Computed values

Crystal; Space group; Case; Theory; Result
KLaC2O6; Cm; +3% biaxial strain in the (001) plane, other dimensions held; AM05; "strain energy per atom 7.637 meV atom⁻¹; direction-averaged in-plane stress σ_ip (positive for tension) 2.785 GPa"
trigonal Cd8S3Te5; P3m1; -1% uniaxial strain along [0001]; PET-OMat-S (machine-learned potential); "strain energy per atom 0.518 meV atom⁻¹; σ (uniaxial, tension positive) -0.513 GPa"
trigonal Te; P3221; +1.6% uniaxial strain along [11-20]; WC; "strain energy per atom 0.746 meV atom⁻¹; σ (uniaxial, tension positive) 0.511 GPa"
WO3; Cmcm; +3.6% uniaxial strain along [001]; GGA-PBE; "strain energy per atom 20.30 meV atom⁻¹; σ (uniaxial, tension positive) 13.11 GPa"